According to DFT-r2SCAN, Gd4Fe9Co5 (R-3m) has a ρ of 8.60 g/cm3, an energy above the lowest-energy combination of other phases of 58 meV atom⁻¹, a cohesive energy per atom of 4.62 eV per atom and a DOS at EF of 0.49 per eV per atom.
At the r²SCAN+U level, MnHfO2F2 (I41md) shows a ρ of 6.47 g/cm3 and an energy above the lowest-energy combination of other phases of 50 meV atom⁻¹.
At the r²SCAN+rVV10 level, Cs4ICl3 (P4/mmm) shows a cell volume per atom of 37 Å³/atom.
According to DFT-PBE, Ti7Fe9Si2 (R-3m) has a magnetic moment per atom of 0.6 μ_B/atom.
At the DFT-r2SCAN level, LiTa3N4 (Pmma) shows a ρ of 12.52 g/cm3, an energy above the lowest-energy combination of other phases of 14 meV atom⁻¹, a cohesive energy per atom of 6.94 eV per atom and a DOS at EF of 0.061 per eV per atom.
According to DFT-r2SCAN, KAgO (P63/mmc) has an E_f of -0.6 eV per atom.
At the DFT-PBE level, NbNi4Ga3 (Im-3m) shows a shear elastic modulus of 45 GPa and an elastic modulus (E) of 124 GPa.
According to r²SCAN+U, Reuss's bound at 300 K, manganese dioxide (Pbca) has a Reuss bound on the bulk modulus at room temperature calculated with r²SCAN+U of 201 GPa. In the lab, MnO2 (pyrolusite, P42/mnm) shows a bulk modulus of 260 GPa (isothermal).
At the DFT-r2SCAN level, ReOs9 (R3m) shows a magnetic moment per atom of 0.0 μ_B/atom.
At the PBEsol+DMFT at 600 K with a fixed double counting, paramagnetic level, vanadium dihydride (I4/mmm) (double counting: fixed, kelvin: 600) shows a computed paramagnetic-phase band gap from dynamical mean-field theory of 0.0 eV, an effective mass enhancement from dynamical mean-field theory of 1.6, a Sommerfeld parameter γ per f.u. in dynamical mean-field theory (DMFT) of 6.2 mJ/(mol K²), a max. long-lived local moment mz (DMFT, PM phase) of 0.5 Bohr magnetons and a largest single-axis instantaneous local moment from dynamical mean-field theory of 1.98 Bohr magnetons.
According to DFT-r2SCAN, NaLuSi2O6 (C2/c) has an E_f of -3.2 eV per atom.
At the r²SCAN0 level, Ba2MgCl6 (Fm-3m) shows a computed minimum direct band gap of 6.60 eV, a ρ of 3.73 g/cm3 and an energy above the lowest-energy combination of other phases of 67 meV atom⁻¹.